Calculated properties

revTPSS run on Ta-Cr-W compound TaCrW [No. 115] (remark: doubtful: it includes the strain energy of another functional's geometry) finished: ΔE_f = 0.0 eV/atom